Within DFT (PBE), a NiPtSi2(010) slab (Pmc2_1) (17.6 Å film) is found to have a mean NN distance of 2.338 Å, a film thickness t from the outermost nuclear positions of 16.26 Å and a shortest interatomic distance of 2.287 Å.

Within PBE+D3(BJ), a sheet of Mo2V2Se3Te5 (Pm) (2 layers) is found to have a mean NN distance of 2.617 Å, a thickness excluding van der Waals radii of 23.03 Å and an average interlayer distance d of 12.70 Å.

a B2 ruthenium monosilicide(110) slab (8.3 Å film) was studied in DFT (PBE), where its mean NN distance equals 2.491 Å, its film thickness t from the outermost nuclear positions equals 6.250 Å and its shortest interatomic distance equals 2.442 Å.

a HfN3TiZr(11-20) slab (P3m1) (4.7 Å film) was studied in DFT (r2SCAN), where its mean NN distance equals 2.125 Å, its film thickness t from the outermost nuclear positions equals 3.085 Å and its shortest interatomic distance equals 2.052 Å.